Computed values

1. amorphous SiO2 surface with an OH density of 4.1 nm⁻², reaction [C4H10O3P]* + Mo(CO)6 → [C4H10O3P]Mo(CO)5* + CO at a full inhibitor layer of butylphosphonic acid (bound by BuPO3H2 + OH* → PC4H10O3* + H2O; 3.4 per nm²), 1.45 nm² surface unit cell: HSE06-D3(BJ)//r²SCAN+rVV10 (remark: not checked against measurements; an unconfirmed saddle; one patch of a glass that a learned potential made; the slab has a lower form) energy of the transition state with respect to the separated reactants 0.70 eV, activation barrier from the adsorbed state 1.52 eV